Within LDA, monoclinic Cs₂Rb₂NCl in Pm is found to have a mean atomic volume of 33 Å³ per atom.